Simulation summary

Hf2SnSiO8 (I-4m2), +2% biaxial strain in the (001) plane, other dimensions held by MACE-MPA-0 (machine-learned potential) → E_strained − E_unstrained 12.08 meV/atom, average of the two in-plane principal stresses (tension taken as positive) 7.476 GPa
AlGaNP (P3m1), (0001) plane strained biaxially by +2% by PET-OMAD-S+D3(BJ) (machine-learned potential) → E_strained − E_unstrained 7.816 meV/atom, average of the two in-plane principal stresses (tension taken as positive) 4.289 GPa